interfacial Mg in the Ir(111)/Ta-TaN(0001) coincidence interface (Ta-terminated TaN, WC structure type), most stable site, one solute atom per 1.02 nm², matched at 16:13 surface cells, rotated by 13.9°, TaN strained by 2.7% and 2.7% | r2SCAN meta-GGA (remark: an idealized interface, with no sites tried inside the TaN) | distance from the Mg solute to the nearest Ir atom: 2.68 Å | net Bader charge of the Mg solute: 1.64 e | V_Voronoi of the Mg solute: 14.8 Å³